Compound & Symmetry & Theory & Atomic volume [Å^3/atom] \\
\hline
VIBr2 & C2/c & r2SCAN+rVV10 & 30.5 \\
PdSnBi & F-43m & r2SCAN meta-GGA & 24.7 \\